DFT results

Within DFT (r2SCAN), Zr2FeCu in P4/mmm is found to have a maximum spin moment within an atomic sphere of 1.92 μ_B. La2CoAgN in P4/mmm was studied in DFT (r2SCAN), where its maximum spin moment within an atomic sphere equals 1.48 μ_B.